Computed values

When the etch step (*Si)2SiBr2 + Br(g) → (*Si)SiBr3 + *Si• (Br• breaking the Si-Si back bond; once the site has reacted with 1 HBr) on Si(100)-(2×1), with one H on each dimer atom (1.18 nm² cell) is calculated with r2SCAN+rVV10 (remark: a structure isn't fully relaxed; its electronic state is in doubt), the Si-Br separation at the saddle point (bond formed in the reaction) is 2.32 Å, the Si–Si distance at the saddle point, bond broken by the reaction is 2.74 Å and the minimum possible magnitude of the TS imaginary frequency is 28 cm⁻¹.